Pd6 cluster on Al(111), lowest-energy structure found, unreacted with the surface by RPBE (remark: the same calculation in r2SCAN+rVV10 missed its lab check; a larger cell may hold a lower, longer shape; rests on an intact structure that is metastable against reacting with the surface) → energy per atom to break the cluster up completely into isolated adatoms on the surface 0.09 eV, detachment energy of one atom to an isolated adatom 0.14 eV, E_b = (E_slab + n E_atom − E_cluster/slab)/n 3.80 eV, fragmentation energy, N → 4 + 2 atoms, both fragments adsorbed 0.18 eV, fragmentation energy, N → 3 + 3 atoms, both fragments adsorbed 0.15 eV
α-quartz SiO2(10-10) with a vicinal silanol density of 7.6 nm⁻², etch step (*O)2Si(OH)2 + H2O(g) → (*O)Si(OH)3 + *OH (H2O breaking the Si-O back bond, with a neighbouring group of the surface as the proton's relay; once the site has reacted with 1 H2O), simulation cell of 1.31 nm² by r²SCAN+rVV10 → new Si-O bond length in the product 1.63 Å, shorter newly formed O-H bond length in the product 0.98 Å, interatomic distance of the longer newly formed O-H bond in the product 0.98 Å
amorphous In-Ga oxide (In:Ga = 2:1), In atom (bonded to 6 O; 3.96 Å from the defect) at an O vacancy holding one H (charge -1; as H on metal; the missing O was bonded to 2 In and 1 Ga; nearest metals In at 1.6 Å, Ga at 1.8 Å, In at 2.2 Å, In at 3.5 Å and In at 3.5 Å) by LAK on r²SCAN geometries (remark: such values missed their lab check, which had only other elements; a learned potential made the glass; it may ionize in a larger cell; metals trap two of the electrons, and in HSE06 such forms are almost never as stable as charge +1; the sign means little, as η is near 1) → indium-115 quadrupolar coupling C_Q 61 MHz
InP, point defect In_i, net magnetization 0 μB (q = +3), 1 μB (q = +2) by HSE06 + one-dimensional multiphonon theory (remark: other routes probably dominate; depends on where the coupling is taken; such values missed their lab check badly, and real capture can be far faster) → hole capture cross section by direct multiphonon emission at 300 K for the defect in charge state +2 3.4e-23 cm², hole capture cross section by direct multiphonon emission at 450 K for the defect in charge state +2 2.7e-22 cm², nonradiative hole capture coefficient at 300 K, direct multiphonon emission, for a centre initially in charge state +2 4.8e-16 cm³/s, activation energy of the hole capture cross section near 300 K for charge state +2 0.14 eV
gas-phase formation of SiH3SCH3 and HN(CH3)2 from SiH3N(CH3)2 and CH3SH by protonolysis by ωB97M-V//ωB97X-D3(BJ) → transmission coefficient κ (Eckart tunneling, highest TS, 100 °C) 1.2, transmission coefficient κ (Eckart tunneling, highest TS, 200 °C) 1.1, transmission coefficient κ (Eckart tunneling, highest TS, 300 °C) 1.1, transmission coefficient κ (Eckart tunneling, highest TS, 400 °C) 1.1
oxygen-vacancy–nitrogen complex near the interface of an amorphous HfO2 film on amorphous SiO2, 1.2 Å into the a-HfO2 from interface 1 by HSE06 hybrid DFT (remark: one site in one model; not checked against measurements) → N binding energy at fixed charge state q = 0 (free-atom reference, positive = bound) 5.89 eV, nitrogen binding energy (positive when bound, relative to the free atom) for E_F at the bottom of the conduction band of amorphous HfO2 9.49 eV
CCHCHCHCHC* on TiSi2(131) (C54 phase, Si/Ti termination, cell with a < b < c) by r²SCAN+rVV10//rev-vdW-DF2 (remark: the same calculation in rev-vdW-DF2 missed its lab check) → formation energy referenced to gas-phase CH4 and H2 7.16 eV
Cl-exchanged β-Si3N4(0001) (6.0 NH2 and 6.0 NH per nm², 4.0 NH2→Cl exchanges per nm²), one impact of a neutral 25 eV Ar atom, normal impact, in-plane distance from the aim point 1.45 Å for Cl (height 0.3 Å) and 1.65 Å for H (depth 0.8 Å), sample at 0 K, depths referenced to the topmost host atom, negative outward by r²SCAN molecular dynamics (remark: one trajectory, not a mean) → projectile depth position (t = 1.2 fs) -3.73 Å, projectile depth position (t = 7.1 fs) -3.08 Å, projectile depth position (t = 13 fs) -2.43 Å, projectile depth position (t = 19 fs) -1.80 Å, projectile depth position (t = 26.7 fs) -1.09 Å, projectile depth position (t = 33.9 fs) -0.54 Å
clean Si0.25Ge0.75(001)-2×1, band of the wag of AsH2 bonded to Si (one mode per cell) at the reacting site after the step AsH3(g) → AsH2* + H* (at the two atoms of one dimer (bare Si and bare Si)), 2.5 nm² cell by rev-vdW-DF2 (remark: not checked against measurements; the product may have lower forms) → IR intensity per cell from the dynamic dipole normal to the surface 4.7 km/mol
the gas-phase protolysis NbCp(CO)4 + HCl → NbCl(CO)4 + CpH by ωB97X-D3(BJ) → r(Nb–C) of the reacting bond in the first reactant 2.38 Å, Mayer bond index for the Nb-C bond that reacts in the first reactant 1.92, net charge on the Nb atom in reactant 1 by Hirshfeld partitioning 0.33 e, bond distance d(H–Cl) (reactant 2, reacting bond) 1.28 Å, BO_Mayer(H–Cl) of the reacting bond in reactant 2 0.99
S-doped GaSb (F-43m, 2.7×10²⁰ cm⁻³, 1.56% of Sb sites substituted), neutral impurity under periodic boundary conditions, site-symmetry group -43m, cell constrained to the undoped r2SCAN+rVV10 lattice by r2SCAN meta-GGA (remark: not checked against measurements) → average S nearest-neighbor distance 2.526 Å, S off-center displacement 0.00 Å, average first-nearest-neighbor (1NN) distance at the host site prior to substitution 2.643 Å
Sn(NMe2)4 adsorbed on bare bixbyite In2O3(111), molecular adsorption, coverage 0.56 nm⁻² by HSE06-D3//r²SCAN+rVV10 (remark: not checked against measurements; a bond of the surface opens) → E_slab+ads − E_slab − E_ads,free -3.10 eV
H/Ge(111) at a coverage of one H on every top-layer Ge atom, etch step (*Ge)2GeF2 + H2O(g) → (*Ge)GeF2(OH) + *GeH (H2O breaking the Ge-Ge back bond; once the site has reacted with 1 HF), simulation cell of 1.25 nm² by transition-state theory on r²SCAN+rVV10 (remark: this method missed its lab check on barriers) → log10 of the reaction rate per free site in s⁻¹ from the gas phase at 1 Torr and 25 °C -15.8, log10 of the reaction rate per free site in s⁻¹ from the gas phase at 1 Torr and 250 °C -8.1, log10 of the reaction rate per free site in s⁻¹ from the gas phase at 1 Torr and 600 °C -3.8, log₁₀ of the surface reaction rate constant k (s⁻¹) from the adsorbed state at 25 °C -11.4, log₁₀ of the surface reaction rate constant k (s⁻¹) from the adsorbed state at 250 °C -1.6, log₁₀ of the surface reaction rate constant k (s⁻¹) from the adsorbed state at 600 °C 3.6
interstitial zinc near the interface between amorphous HfO2 and the underlying amorphous In3GaZn2O8, 2.7 Å into the amorphous In3GaZn2O8 from interface 2, bonded to 4 O at charge +2, Fermi level at the VBM of amorphous In3GaZn2O8, against hcp Zn by HSE06 hybrid DFT (remark: one site in one model; a hybrid's energy for a metal is a doubtful reference; not checked against measurements) → formation energy of the +2 charge state -4.88 eV
Ge-alloyed polar Pca2₁ Hf0.75Zr0.25O2 with Ge on 3.12% of cation sites, no applied stress, random alloy modelled by one Hf23Zr8GeO64 SQS, single-domain, axis convention: 1 the longest axis, 3 parallel to P on the fluorite-referenced branch by r2SCAN meta-GGA (remark: not checked against measurements) → d33 -1.8 pm/V, d31 -5.7 pm/V, d32 -1.7 pm/V, d15 -5.4 pm/V, d24 7.7 pm/V, effective piezoelectric coefficient d33,f of a clamped film along c -3.69 pm/V
CH3NC(CH3)NCH* dissociation to CH2NC(CH3)NCH* + H* on the RuAl(110) surface exposing both Al and Ru by harmonic transition-state theory on r²SCAN+rVV10//rev-vdW-DF2 (remark: the same calculation in rev-vdW-DF2 missed its lab check on barriers; the slab's lower magnetic state isn't used) → log10 k_f(200 °C) in s⁻¹ 6.8, log10 k_f(300 °C) in s⁻¹ 7.7, log10 k_f(400 °C) in s⁻¹ 8.4, base-10 logarithm of the per-site reverse rate constant in s⁻¹ at 300 °C and unit coverages 6.0
N_2O≡Si• dangling bond with added Br, near the Si4O5N2/Si(001) interface, 4.1 Å into the a-Si4O5N2 from interface 1 by HSE06 hybrid DFT (remark: one site in one model; the site was built around H, so may be tight; a lower structure may be missing; not checked against measurements) → Br binding energy at fixed charge state q = 0 (free-atom reference, positive = bound) 1.31 eV, bromine binding energy referenced to the free atom for a Fermi level at the silicon valence band edge (positive when bound) 1.31 eV, binding energy referenced to a single Br atom in vacuum (Fermi level midway between the Si VBM and CBM, positive for exothermic binding) 1.31 eV, E_b vs. free Br atom (E_F = E_C of Si, positive if bound) 1.31 eV
I adsorbed on clean Rh(100), coverage 0.9 nm⁻², reaction I(g) → I(surface), surface area of 1.15 nm² per cell by RPBE//r²SCAN+rVV10 (remark: r2SCAN+rVV10 missed its lab check) → mean energy change of the reaction on going from zero to this coverage -3.02 eV
antimony in place of an ruthenium atom in amorphous Ru50Ta50, mean value over the sites sampled by PBEsol on r²SCAN geometries (remark: the same calculation in r2SCAN missed its lab check; a learned potential made the glass; only 1 site gave a value; sites were chosen for an easy hop of the host's atom) → difference in vacancy-mediated diffusion activation energy from Ru self-diffusion, taken as barrier difference less vacancy binding energy -0.78 eV
bare Ru(0001), band of the bend of CH bonded to two C and Co (the 2nd highest in wavenumber of 6 such; one mode per cell) at the reacting site after the step CoCp(CO)2 → Co(C5H5)(CO)* + CO*, 1.0 nm² cell by r²SCAN+rVV10 (remark: not checked against measurements; the product may have lower forms) → IR intensity per cell from the dynamic dipole normal to the surface 0.0 km/mol
cubic BAs (F-43m), Si migration by the vacancy mechanism, path: the lowest for long-range travel, on B's site, paired with a vacancy of B, charge -2 by HSE06 hybrid DFT (remark: not checked against measurements) → lowest principal value of the elastic dipole difference, saddle point minus orientation-averaged ground state (positive = expansive) -4.9 eV, middle eigenvalue of ΔP = P_saddle − ⟨P_ground state⟩, with ⟨ ⟩ the average over orientations (positive for lattice expansion) 0.8 eV, max. principal value of the migration dipole tensor, transition state minus orientational average of the ground state (> 0 for expansion) 9.7 eV
amorphous Ga-Zn oxide (Ga:Zn = 1:2), O atom (bonded to 1 Ga and 3 Zn; 2.95 Å from the defect) at an O vacancy (charge +2; the missing O was bonded to 1 Ga and 2 Zn; nearest metals Zn at 2.4 Å, Ga at 2.4 Å, Zn at 3.0 Å, Zn at 3.2 Å and Zn at 3.5 Å) by r2SCAN meta-GGA (remark: not checked against measurements; a learned potential made the glass; without the cell's charged background, about 0.2 eV higher per unit of positive charge; with the core hole its sign may differ) → O 1s binding energy shift in the initial-state approximation, relative to the O mean in the pristine film 0.75 eV, initial-state O 1s core-level binding energy shift relative to the same atom in the defect-free structure 0.75 eV
4H-SiC, point defect Cd_Si, 4H polytype, charge +1, spin 3/2, on the hexagonal site of Si, about C3v symmetry, nucleus: Si with 4 C at 1.86 to 1.89 Å, 1.86 Å from the atom with the most spin, mean of 6 alike by DD-PBE0 on HSE06 geometries (remark: the isotropic part lacks core polarization) → A_iso(²⁹Si) 7.37 MHz, b(²⁹Si) (A∥ = a + 2b) -0.40 MHz
bare wurtzite ZnO(10-10), ordered monolayer of the alcohol C8H18O (R-OH → RO* + H*, R = octyl, H* on a surface anion), 4.47 molecules per nm², 3 per cell by rev-vdW-DF2 (remark: this kind of calculation missed its lab check; such changes were mostly too negative; protons moved, so the layer isn't quite the equation's product) → work function shift ΔΦ on coating (vacuum-level step, excluding band bending) -1.00 eV
a-In–Ga–Zn–O with cation ratio In:Ga:Zn = 3:1:1, O atom (bonded to 3 In and 1 Zn at 2.01 to 2.18 Å), quenched structure 6, no defects by r²SCAN with semicore states (remark: such values missed their lab check; a learned potential made the glass) → ¹⁷O QCC (C_Q) -1.86 MHz
am-InGaZnO4, Ga atom (neighbours O at 1.80, 1.82, 1.86 and 1.89 Å; nearest metal Zn at 2.90 Å; 3.65 Å from the defect) at interstitial H (charge +1; as a hydroxyl; nearest metals Ga at 2.6 Å, In at 2.7 Å, In at 2.7 Å, Ga at 3.0 Å and Zn at 3.4 Å) by HSE06 ΔSCF on r²SCAN geometries (remark: not checked against measurements; a learned potential made the glass; includes a lasting rearrangement of the glass; without the cell's charged background, about 0.2 eV higher per unit of positive charge) → Ga 2p XPS binding energy shift vs. the mean over Ga atoms in the defect-free film -0.08 eV
amorphous Ga-Zn-O with Ga:Zn = 1:1, O atom (neighbours Ga at 1.83 Å (which has 4 O), Zn at 1.91 Å (4 O), Zn at 1.94 Å (3 O); 3.03 Å from the defect) at an O vacancy (charge 0; the missing O was bonded to 1 Ga and 2 Zn; nearest metals Ga at 1.5 Å, Zn at 1.6 Å, Zn at 1.8 Å, Zn at 2.9 Å and Zn at 3.8 Å) by r²SCAN ΔSCF (remark: not checked against measurements; a learned potential made the glass) → O 1s XPS binding energy shift vs. the mean over O atoms in the defect-free film -0.85 eV
wurtzite AlN (P63mc), B on Al's site next to Sc on Al's site, charge -1, spin 1/2, about C1 symmetry, nucleus: Al with 4 N at 1.90 to 1.94 Å, 2.84 Å from the atom with the most spin by HSE06 hybrid DFT (remark: the isotropic part lacks core polarization) → isotropic hyperfine parameter a for ²⁷Al 23.7 MHz, ²⁷Al anisotropic hyperfine constant b (A∥ = a + 2b) 7.90 MHz
TaN (P-6m2), free-standing (0001) slab, 0.72 nm thick,, 5 atomic layers, Ta-terminated on both sides, ordered F adlayer of 6.7 atoms/nm² on the top surface, T = 300 K, transport along [11-20] by RPBE on rescaled r²SCAN geometries (remark: not checked against measurements; functionals differ widely on its moments) → ballistic conductance per unit width at E − E_F = -0.2 eV 6.56 G₀/nm, ballistic conductance per unit width at E − E_F = -0.1 eV 5.59 G₀/nm, ballistic conductance per unit width at E − E_F = +0.1 eV 3.69 G₀/nm, ballistic conductance per unit width at E − E_F = +0.2 eV 2.92 G₀/nm
parallel bilayer of MoSi2N4 midway between AbBcBbA BcCaCcB and AbBcBbA CaAbAaC stacking, biaxially strained by +4%, stacking written from the bottom layer up, anion sites capitalized by rev-vdW-DF2 (remark: not checked against measurements) → energy referenced to the AbBcBbA BcCaCcB stacking configuration 15.87 meV per unit cell, interlayer spacing d (between the facing atomic planes) 3.073 Å
SiH2Cl2* → SiH2Cl* + Cl* on the Si-terminated Mo3Si(110) surface with 3.0 CO/nm² preadsorbed, in-plane cell area 1.35 nm² by r²SCAN+rVV10//rev-vdW-DF2 (remark: the same calculation in rev-vdW-DF2 missed its lab check on clean surfaces' barriers) → activation energy of the reverse reaction from the separately adsorbed products 0.27 eV, energy of the activated complex relative to the reactant in the gas phase -1.24 eV, transition-state destabilization relative to the clean surface, both energies referenced to the gas (positive = less stable) 0.11 eV
N on O's site with added H near the interface of amorphous Al2O3 on ZnO(11-20), 2.3 angstroms inside the ZnO from interface 1 by HSE06 hybrid DFT (remark: one site in one model; the passivant doesn't stay bonded at the defect; this method missed its lab check) → isotropic N-14 hyperfine coupling constant of the atom with the largest spin density, charge state +4 23.1 MHz